Computed values

(0001) face of ruthenium with 25% of its hcp hollows filled by oxygen in a 2×2 superstructure, Cl atom (in Cl4Mo; bonded to Mo, and to Ru of the surface; one of 3 alike) of reacted MoCl5 (split into Cl4Mo (on Ru) and Cl (on Ru)), coverage 0.99 per nm²
functional: r2SCAN ΔSCF on r2SCAN+rVV10 geometries
remark: its lab check passed, but had no case like this; other products may be lower
chlorine 2p3/2 electron binding energy below the Fermi level after calibration against a single experimental peak: 198.50 eV

clean (110) surface of molybdenum, Cl atom (in Cl3Mo; bonded to Mo, and to 2 Mo of the surface) of the adsorbed product of the step MoCl4* → MoCl3* + Cl* (earlier: MoCl5 dissociates at its bond to Cl), coverage 0.89 per nm²
functional: PBEsol ΔSCF on r2SCAN+rVV10 geometries
remark: its lab check passed, but had no case like this; the product may have lower forms
chlorine 2p3/2 electron binding energy below the Fermi level after calibration against a single experimental peak: 199.23 eV